According to PBEsol ΔSCF on r2SCAN+rVV10 geometries, a P atom (bonded to 3 H, and to W of the surface) of intact adsorbed PH3 on adsorbate-free W (110) facet (coverage 0.88 per nm²) (remark: its lab check passed, but had no case like this; at best metastable, as a reacted form is lower) has a P 2p3/2 binding energy (referenced to the Fermi level, calibrated to one measured line) of 130.59 eV.

According to r2SCAN ΔSCF on r2SCAN+rVV10 geometries, a P atom (in PH2; bonded to 2 H, and to C of the surface) of reacted PH3 (split into PH2 (on C) and H (on Si)) on bare 4H-SiC(11-20) (coverage 0.93 per nm²) (remark: its lab check passed, but had no case like this; other products may be lower) has a P 2p3/2 binding energy (referenced to the vacuum level of the adsorbate-free surface, calibrated to one measured line) of 136.60 eV.

According to r2SCAN ΔSCF on r2SCAN+rVV10 geometries, a P atom (bonded to 3 Co of the surface) of reacted PCl3 (split into P (on Co) and 3 × Cl (on Co)) on bare Co(0001) (coverage 1.19 per nm²) (remark: its lab check passed, but had no case like this; other products may be lower) has a P 2p3/2 binding energy (referenced to the Fermi level, calibrated to one measured line) of 127.83 eV.

At the r2SCAN ΔSCF on HSE06 geometries level, an added P atom (bonded to 2 O at 1.61 to 1.62 Å and 1 Si at 2.34 Å; 1.5 Å into the amorphous SiO2 from the interface) at a Si dangling bond (backed by two O and one Si) with P in place of the Si (charge 0; 1.5 Å into the amorphous SiO2 from the interface) in a stack of SiO$_2$ on the (110) surface of Si$_{0.75}$Ge$_{0.25}$ constrained in plane to the silicon lattice (remark: atoms' shifts narrowly missed their lab check; one small model of the interface) shows a P 2p3/2 BE referenced to the Si$_{0.75}$Ge$_{0.25}$ VBM (calibrated to a single experimental peak) of 131.34 eV.